bare InP(110), Hf atom (bonded to 4 Cl, and to P of the surface) of intact adsorbed HfCl4, coverage 0.68 per nm² by HSE06 ΔSCF on r2SCAN+rVV10 geometries (remark: not checked against measurements; less sure, as electrons probably drifted into a level that the hole pulls down; less sure for a transition metal in a compound) -> core-level Hf 4f7/2 binding-energy shift (relative to Hf bonded to 4 Cl in gaseous HfCl4) -2.40 eV
non-crystalline HfO2 carrying 6.7 OH per nm² of surface, surface Hf atom (bonded to 6 O, and to N of the adsorbate; 3.2 Å below the adsorbate-free surface's top heavy atom) beside intact adsorbed SiMe3(NMe2), surface concentration Γ = 0.84 nm⁻² by PBEsol ΔSCF on r2SCAN+rVV10 geometries (remark: its lab check passed, but had no case like this; one small patch, and a learned potential made the glass; less sure for a transition metal in a compound) -> core-level Hf 4f7/2 binding-energy shift (relative to the substrate's own line) 0.24 eV
non-crystalline SiO2 carrying 4.1 OH per nm² of surface, Hf atom (in C2H6HfO2; bonded to 2 O, and to 3 O of the surface) of the adsorbed product of the step O-H* + O-Hf(OMe)3* → (O)2Hf(OMe)2* + MeOH (earlier: Hf(OMe)4 monomer binds at O-H and loses OMe as MeOH), surface concentration Γ = 0.69 nm⁻² by r2SCAN ΔSCF on r2SCAN+rVV10 geometries (remark: not checked against measurements; one small patch, and a learned potential made the glass; the surface is metastable, as it has a lower form; the product may have lower forms; less sure for a transition metal in a compound) -> core-level Hf 4f7/2 binding-energy shift (relative to Hf bonded to 4 O in gaseous Hf(OMe)4) 0.96 eV, initial-state part of the Hf 4f7/2 shift (relative to Hf bonded to 4 O in gaseous Hf(OMe)4) 1.55 eV, final-state (screening) part of the Hf 4f7/2 shift (relative to Hf bonded to 4 O in gaseous Hf(OMe)4) -0.59 eV
bare (-111) surface of monoclinic ZrO2, Hf atom (bonded to 3 N and 5 C, and to 2 O of the surface) of intact adsorbed HfCp(NMe2)3, surface concentration Γ = 0.75 nm⁻² by r2SCAN ΔSCF on r2SCAN+rVV10 geometries (remark: not checked against measurements; less sure for a transition metal in a compound) -> core-level Hf 4f7/2 binding-energy shift (relative to Hf bonded to 3 N and 5 C in gaseous HfCp(NMe2)3) 0.66 eV, initial-state part of the Hf 4f7/2 shift (relative to Hf bonded to 3 N and 5 C in gaseous HfCp(NMe2)3) 1.72 eV, final-state (screening) part of the Hf 4f7/2 shift (relative to Hf bonded to 3 N and 5 C in gaseous HfCp(NMe2)3) -1.06 eV
β-Si3N4 (0001) facet functionalized with NH2 at 6.0/nm² and NH at 6.0/nm², Hf atom (in C4H12HfN2; bonded to 2 N, and to 3 N of the surface) of the adsorbed product of the step N-H* + N-Hf(NMe2)3* → (N)2Hf(NMe2)2* + HNMe2 (earlier: Hf(NMe2)4 binds at N-H and loses NMe2 as HNMe2), surface concentration Γ = 0.67 nm⁻² by PBEsol ΔSCF on r2SCAN+rVV10 geometries (remark: not checked against measurements; the product may have lower forms; less sure for a transition metal in a compound) -> core-level Hf 4f7/2 binding-energy shift (relative to Hf bonded to 4 N in gaseous Hf(NMe2)4) -0.96 eV
clean Mo(110), Hf atom (bonded to 4 F, and to Mo of the surface) of intact adsorbed HfF4, surface concentration Γ = 0.89 nm⁻² by RPBE ΔSCF on r2SCAN+rVV10 geometries (remark: not checked against measurements; less sure for a transition metal in a compound) -> core-level Hf 4f7/2 binding-energy shift (relative to Hf bonded to 4 F in gaseous HfF4, after adding the adsorbate-free surface's work function) -4.68 eV
AlN(10-10), with one F on each top Al and one H on each top N, Hf atom (bonded to 4 Cl, and to 2 F of the surface) of intact adsorbed HfCl4, surface concentration Γ = 1.08 nm⁻² by r2SCAN ΔSCF on r2SCAN+rVV10 geometries (remark: not checked against measurements; less sure for a transition metal in a compound) -> core-level Hf 4f7/2 binding-energy shift (relative to Hf bonded to 4 Cl in gaseous HfCl4) -1.17 eV, initial-state part of the Hf 4f7/2 shift (relative to Hf bonded to 4 Cl in gaseous HfCl4) -0.23 eV, final-state (screening) part of the Hf 4f7/2 shift (relative to Hf bonded to 4 Cl in gaseous HfCl4) -0.94 eV
hydrogen-terminated silicon (111) with one hydrogen atom on each outermost silicon atom, Hf atom (in C9H24HfN3; bonded to 3 N, and to Si of the surface) of the adsorbed product of the step Si-H* + Hf(NEtMe)4 → Si-Hf(NEtMe)3* + HNEtMe, surface concentration Γ = 0.87 nm⁻² by HSE06 ΔSCF on r2SCAN+rVV10 geometries (remark: not checked against measurements; the product may have lower forms; less sure for a transition metal in a compound) -> core-level Hf 4f7/2 binding-energy shift (relative to Hf bonded to 4 N in gaseous Hf(NEtMe)4) 0.11 eV
hydroxylated rutile SnO2(110), with 4.7 terminal OH and 4.7 bridging OH per nm², Hf atom (in Cl3Hf; bonded to 3 Cl, and to 2 O of the surface) of the adsorbed product of the step O-H* + HfCl4 → O-HfCl3* + HCl, surface concentration Γ = 0.78 nm⁻² by r2SCAN ΔSCF on r2SCAN+rVV10 geometries (remark: not checked against measurements; the product may have lower forms; less sure for a transition metal in a compound) -> core-level Hf 4f7/2 binding-energy shift (relative to Hf bonded to 4 Cl in gaseous HfCl4) -2.28 eV, initial-state part of the Hf 4f7/2 shift (relative to Hf bonded to 4 Cl in gaseous HfCl4) -1.31 eV, final-state (screening) part of the Hf 4f7/2 shift (relative to Hf bonded to 4 Cl in gaseous HfCl4) -0.97 eV
pristine CoSi2(111) terminated by a complete Si–Co–Si triple layer, Hf atom (bonded to 3 N and 5 C) of intact adsorbed HfCp(NMe2)3, surface concentration Γ = 0.91 nm⁻² by RPBE ΔSCF on r2SCAN+rVV10 geometries (remark: not checked against measurements; less sure for a transition metal in a compound) -> core-level Hf 4f7/2 binding-energy shift (relative to Hf bonded to 3 N and 5 C in gaseous HfCp(NMe2)3, after adding the adsorbate-free surface's work function) 1.24 eV
bare (001) surface of C54-TiSi2, Hf atom (bonded to 4 N, and to 2 Si of the surface) of intact adsorbed Hf(NMe2)4, surface concentration Γ = 0.64 nm⁻² by r2SCAN ΔSCF on r2SCAN+rVV10 geometries (remark: not checked against measurements; the thin slab distorts; the surface is metastable, as it has a lower form; less sure for a transition metal in a compound) -> core-level Hf 4f7/2 binding-energy shift (relative to Hf bonded to 4 N in gaseous Hf(NMe2)4, after adding the adsorbate-free surface's work function) -0.99 eV, initial-state part of the Hf 4f7/2 shift (relative to Hf bonded to 4 N in gaseous Hf(NMe2)4, after adding the adsorbate-free surface's work function) 1.35 eV, final-state (screening) part of the Hf 4f7/2 shift (relative to Hf bonded to 4 N in gaseous Hf(NMe2)4, after adding the adsorbate-free surface's work function) -2.34 eV
bare W(110), Hf atom (bonded to 3 N and 5 C) of intact adsorbed HfCp(NMe2)3, coverage 0.88 per nm² by r2SCAN ΔSCF on r2SCAN+rVV10 geometries (remark: not checked against measurements; less sure for a transition metal in a compound) -> core-level Hf 4f7/2 binding-energy shift (relative to Hf bonded to 3 N and 5 C in gaseous HfCp(NMe2)3, after adding the adsorbate-free surface's work function) 0.18 eV, initial-state part of the Hf 4f7/2 shift (relative to Hf bonded to 3 N and 5 C in gaseous HfCp(NMe2)3, after adding the adsorbate-free surface's work function) 2.74 eV, final-state (screening) part of the Hf 4f7/2 shift (relative to Hf bonded to 3 N and 5 C in gaseous HfCp(NMe2)3, after adding the adsorbate-free surface's work function) -2.56 eV
bare Ru(0001), Hf atom (in Cl3Hf; bonded to 3 Cl, and to 3 Ru of the surface) of the adsorbed product of the step HfCl4 → HfCl3* + Cl*, coverage 0.99 per nm² by PBEsol ΔSCF on r2SCAN+rVV10 geometries (remark: not checked against measurements; the product may have lower forms; less sure for a transition metal in a compound) -> core-level Hf 4f7/2 binding-energy shift (relative to Hf bonded to 4 Cl in gaseous HfCl4, after adding the adsorbate-free surface's work function) -3.30 eV
hydroxylated wz-ZnO(0001) (5.6 μ-OH nm⁻²), Hf atom (in C6H18HfN3; bonded to 3 N, and to 2 O of the surface) of the adsorbed product of the step O-H* + Hf(NMe2)4 → O-Hf(NMe2)3* + HNMe2, surface concentration Γ = 0.92 nm⁻² by PBEsol ΔSCF on r2SCAN+rVV10 geometries (remark: not checked against measurements; the slab has an unscreened polarization field; the product may have lower forms; less sure for a transition metal in a compound) -> core-level Hf 4f7/2 binding-energy shift (relative to Hf bonded to 4 N in gaseous Hf(NMe2)4) -1.62 eV
(0001)-oriented 4H-SiC with a single OH attached to every outermost silicon atom, Hf atom (in Cl3Hf; bonded to 3 Cl, and to 3 O of the surface) of the adsorbed product of the step O-H* + HfCl4 → O-HfCl3* + HCl, surface concentration Γ = 1.02 nm⁻² by PBEsol ΔSCF on r2SCAN+rVV10 geometries (remark: not checked against measurements; an idealized termination; the product may have lower forms; less sure for a transition metal in a compound) -> core-level Hf 4f7/2 binding-energy shift (relative to Hf bonded to 4 Cl in gaseous HfCl4) -2.54 eV
non-crystalline Ta2O5 carrying 4.7 OH per nm² of surface, Hf atom (in Cl2HHfO; bonded to O and 2 Cl, and to 3 O of the surface) of the adsorbed product of the step O-HfCl3* + H2O → O-HfCl2(OH)* + HCl (earlier: HfCl4 binds at O-H and loses Cl as HCl), surface concentration Γ = 0.79 nm⁻² by PBEsol ΔSCF on r2SCAN+rVV10 geometries (remark: not checked against measurements; one small patch, and a learned potential made the glass; the surface is metastable, as it has a lower form; the product may have lower forms; less sure for a transition metal in a compound) -> core-level Hf 4f7/2 binding-energy shift (relative to Hf bonded to 4 Cl in gaseous HfCl4) -2.60 eV
clean Ir(111), Hf atom (in HfI3; bonded to 3 I, and to 3 Ir of the surface) of reacted HfI4 (split into HfI3 (on Ir) and I (on Ir)), surface concentration Γ = 0.98 nm⁻² by PBEsol ΔSCF on r2SCAN+rVV10 geometries (remark: not checked against measurements; other products may be lower; less sure for a transition metal in a compound) -> core-level Hf 4f7/2 binding-energy shift (relative to Hf bonded to 4 I in gaseous HfI4, after adding the adsorbate-free surface's work function) -2.06 eV
H-covered Ge(100)-p(2×1) with all dimers doubly occupied (one H per dimer Ge), Hf atom (in C6H18HfN3; bonded to 3 N, and to Ge of the surface) of the adsorbed product of the step Ge-H* + Hf(NMe2)4 → Ge-Hf(NMe2)3* + HNMe2, surface concentration Γ = 0.78 nm⁻² by PBEsol ΔSCF on r2SCAN+rVV10 geometries (remark: not checked against measurements; the product may have lower forms; less sure, as electrons probably drifted into a level that the hole pulls down; less sure for a transition metal in a compound) -> core-level Hf 4f7/2 binding-energy shift (relative to Hf bonded to 4 N in gaseous Hf(NMe2)4) -0.15 eV